According to DFT (r2SCAN), ordered Mg0.5Zn0.5O (Cmmm, orthorhombic) (under 4.5 GPa) has a mean phonon thermal conductivity κ_ph at a temperature of 300 K of 25.62 W/m-K and a direction-averaged lattice contribution to the thermal conductivity at 300 K with every element isotopically pure of 27.26 W/m-K.

At the MACE-MPA-0 (machine-learned potential) level, Ru5PtAl6 (C2/m, monoclinic) shows a V/N of 13.6 Å³/atom.